Simulation summary

[RPBE//rev-vdW-DF2] N2H4 adsorbed on Ir(211) precovered with 1.6 (EtCp) per nm², 1.82 nm² cell (remark: the same calculation in rev-vdW-DF2 missed its lab check on clean surfaces): binding energy to the surface (negative if bound) = -0.73 eV